gaseous InBr, name: indium monobromide by ωB97X-D3(BJ) => zero point energy (ZPE) 0.015 eV, ω_e 236 cm-1
decomposition of surface-bound MoOF to surface-bound MoO and fluorine adatom on Mo(321) by r2SCAN+rVV10//rev-vdW-DF2 (remark: the same calculation in rev-vdW-DF2 missed its lab check) => activation energy from the adsorbed reactant 0.44 eV
monoclinic gallium oxide, F_O, charge +1, at a 3-fold site of O, Cs symmetry, atom: the defect's F, with 3 Ga as neighbours by HSE06 at r2SCAN's lattice => Einstein frequency along the stiffest axis (all other atoms fixed) 402 cm-1
the gas-phase ion-pair formation e⁻ + RhMeF2 → RhMeF⁺ + F⁻ + e⁻ by r2SCAN-D4//ωB97X-D3(BJ) (remark: not checked against measurements) => thermochemical threshold E_th(0 K) 9.81 eV
Cu interstitial in a-Zr61Ni39, seeded in the largest open-volume sites and relaxed, site-averaged by RPBE on r2SCAN geometries (remark: not checked against measurements; a learned potential made the glass; some hops end in hardly any well) => solution energy at the easiest hop's saddle against bulk Cu 0.64 eV
amorphous InGaZnO4 of low density (4.75 g/cm³), O atom (bonded to 2 In, 1 Ga and 1 Zn at 1.81 to 2.41 Å), defect-free, quenched sample 8 by r2SCAN meta-GGA (remark: such values missed their lab check; a learned potential made the glass) => NQCC C_Q for ¹⁷O -3.38 MHz, asymmetry parameter η of the electric field gradient tensor 0.63
amorphous InGaZnO_x (In/Ga/Zn molar ratio 1/1/2), O atom (neighbours Zn at 1.98 Å (which has 3 O), In at 2.08 Å (6 O), In at 2.16 Å (6 O); 3.37 Å from the defect) at an O vacancy (charge 0; the missing O was bonded to 1 In and 2 Zn; nearest metals In at 1.8 Å, Zn at 1.8 Å, Zn at 2.2 Å, Zn at 2.8 Å and In at 3.4 Å) by r2SCAN ΔSCF (remark: not checked against measurements; a learned potential made the glass) => core-electron binding energy shift ΔCEBE of O 1s from the O mean in the defect-free film -1.10 eV
pristine TiN(100), reaction Mo(NMe2)4 → C8H23MoN4* + H* (by C-H scission, on the surface's metal atoms; Mo(NMe2)4 = tetrakis(dimethylamido)molybdenum) at a full inhibitor layer of bis(dimethylamino)dimethylsilane (bound by SiMe2(NMe2)2 → SiC4H12N* + C2H6N*; 1.1 per nm²), 1.78 nm² periodic slab, gas held at 10 Pa by transition-state theory on rev-vdW-DF2//r2SCAN+rVV10 (remark: not checked against measurements; its electronic state is in doubt; with estimated vibrations) => activation energy for reaction out of the adsorbed state from the Arrhenius equation at 250 °C 1.69 eV, common logarithm of the forward reaction rate coefficient (per second, from the adsorbed state) at 250 °C -8.2, log10 of the probability of reaction per gas-surface collision at 250 °C -22.1
pair of neutral Mn and Kr atoms in vacuum, lowest-energy state found, with respect to the isolated atoms by scalar-relativistic Hartree-Fock (remark: not checked against measurements) => pair potential V(r) at r = 3.25 Å 0.314 eV, pair potential V(r) at r = 3.5 Å 0.192 eV, pair potential V(r) at r = 3.75 Å 0.116 eV
substitutional F on the O site in amorphous Ga-Zn-O (Ga:Zn = 1:2), at the oxygen site with four zinc nearest neighbours at 1.96, 1.97, 1.99 and 2.00 Å prior to defect formation by HISS (remark: a learned potential made the glass; not checked against measurements; one site in one model) => (+/-) CTL below the CBM -0.09 eV
thermal ALD of NiSi on Ni/Si-terminated NiSi(111) from Ni(CH2CHCH2)2, then SiCl4, then H2, doses: 10 Pa for 2 s then 100 Pa for 10 s then 100 Pa for 10 s, with 5 s purges by a mean-field microkinetic model on RPBE//rev-vdW-DF2 (worse than guessing on published processes) (remark: this model missed its lab check; growth from the precursor alone may be false; the model has no sink for the precursor's carbon, so any that stays limits growth; self-limited growth, off the film's composition) => net per-cycle Ni growth at 300 °C 3.4 atoms/nm², net per-cycle Si growth at 300 °C 0.00 atoms/nm²
Co_Pt in free-standing monolayer 1T-PtS2 by HSE06 hybrid DFT (remark: such sites, shapes and spins missed their lab check) => N_↑ − N_↓ (q = -1) 0.0 Bohr magnetons, d_NN(Co–S), q = -1 2.29 Å, Bader charge on Co (q = -1) 0.84 e
amorphous In-Zn-O with In:Zn = 1:3, Zn atom (bonded to 4 O; to 5 O without the defect; 2.74 Å from the defect) at interstitial H (charge -1; as H on metal; nearest metals Zn at 1.7 Å, Zn at 1.8 Å, In at 2.7 Å, Zn at 2.7 Å and Zn at 2.9 Å) by HSE06 on r2SCAN geometries (remark: such values missed their lab check; a learned potential made the glass; usually not the lowest form at this charge; the sign means little, as η is near 1) => ⁶⁷Zn quadrupolar coupling constant C_Q 26.6 MHz
amorphous Al2O3 with 7.2 OH/nm², reaction O-H* + GeH4 → O-GeH3* + H2, 1.11 nm² periodic slab, gas held at 10 Pa by transition-state theory on optB88-vdW//r2SCAN+rVV10 (remark: r2SCAN+rVV10 missed its lab check on sticking probabilities; a higher saddle may lie on the way; a lower path may exist; includes a surface proton's move; one patch of a glass that a learned potential made; other bonds change too; the slab has a lower form) => log10 of the net rate per site in s⁻¹ at 150 °C, ignoring competing reactions -14.2, log10 of the net rate per site in s⁻¹ at 250 °C, ignoring competing reactions -11.4, log10 of the net rate per site in s⁻¹ at 350 °C, ignoring competing reactions -9.5, log10 of the net rate per site in s⁻¹ at 450 °C, ignoring competing reactions -8.1
methylated a-SiO2 slab modeling SiOCH, bearing 2.8 Si-CH3 groups and 1.4 OH groups per nm², reaction OctPO3H2 → C8H18O3P* + H* (by O-H scission, opening one of the surface's Si-O bonds; OctPO3H2 = octylphosphonic acid), simulation cell cross-section 2.90 nm² by r2SCAN+rVV10 (remark: one patch of a glass that a learned potential made; the slab may have a lower form) => H–O separation at the saddle point for the bond that forms 1.01 Å, O–Si separation at the saddle point for the bond that forms 1.76 Å, d_TS(O–H) of the bond cleaved in the reaction 1.59 Å, d_TS(O–Si) of the bond cleaved in the reaction 2.26 Å, lower bound on the saddle-point imaginary frequency 110 cm-1
H3O⁺-assisted cleavage of the Si–O bond by HF in water for the Si(OH)3-OSi(OH)3 cluster model of SiO2, 3 additional explicit water molecules, 1 M preassociated etchant, associative pathway by r2SCAN-D4/SMD//B3LYP-D4 (remark: this method missed its lab check; in ωB97M-V/SMD it lies below a neighboring minimum, so is no barrier from that side) => TS4 Gibbs energy ΔG referenced to the separate reactants at 25 °C (Si–O bond rupture) 34.8 kJ mol⁻¹